{"formula": "gaseous GeCl2⁺", "case": "doublet, cation of: germanium dichloride", "xc": "ωB97X-D3(BJ)", "Ge–Cl distance (center to ligand) [Å]": 2.066, "Cl-Ge-Cl bond angle [deg]": 120}